First-principles data

Q: What does EAM (force field) give for orthorhombic NiPt2Co (space group Cmmm)?
A: The B0 is 224 GPa.

Task: estimate the DFT-r2SCAN result for InAlPAs (space group Pmm2).
Answer: B0 73 GPa